Calculated properties

r²SCAN+rVV10 gives the Ni(001)/P4mm-PbZr0.5Ti0.5O3(001)/Ni(001) junction in short circuit (17 cation planes thick, ending in (Zr,Ti)O2, ordered alloy, fcc Ni strained to fit the film, abrupt single-domain model, planes counted from the interface that the polarization points away from) (remark: not checked against measurements) a density of states at the Fermi level in cation plane 1 of 0.029 per eV per cation, a density of states at the Fermi level in cation plane 2 of 0.0058 per eV per cation, a density of states at the Fermi level in cation plane 3 of 0.0014 per eV per cation, a density of states at the Fermi level in cation plane 4 of 0.00014 per eV per cation, a density of states at the Fermi level in cation plane 5 of 4.7e-05 per eV per cation and a density of states at the Fermi level in cation plane 6 of 5.7e-06 per eV per cation.